Computed values

| compound | case | method | remark | impurity segregation energy with respect to the substitutional position in bulk Ir (negative = attractive) [eV] |
|---|---|---|---|---|
| Cl at the Σ5 (310)[001] symmetric tilt grain boundary in fcc Ir | substituting on the most open Ir site, one solute atom per 0.94 nm² | r²SCAN | this method missed its lab check | -2.32 |